Calculated properties

| formula | space group | system | method | remark | result |
|---|---|---|---|---|---|
| CaTiSi2O7 | C2 | - | r2SCAN meta-GGA | signs depend on the cell's orientation | linear electro-optic coefficient r61 -0.85 pm/V; linear electro-optic coefficient r22 0.09 pm/V |
| Sr3Ca2Si2N6 | C2/c | holes | r2SCAN+SOC | - | maximum S²σ/τ at room temperature 6.8 ×10¹⁰ W/(m K² s); maximum S²σ/τ at 600 K 16 ×10¹⁰ W/(m K² s); maximum S²σ/τ at 900 K 20 ×10¹⁰ W/(m K² s) |
| orthorhombic CaVO3 | - | - | PBEsol+U | - | static k value 52.6 |
| CuPN2 | I-42d | - | r2SCAN meta-GGA | - | average phonon frequency of the Cu atoms 129 cm^-1; average phonon frequency of the P atoms 549 cm^-1; average phonon frequency of the N atoms 648 cm^-1 |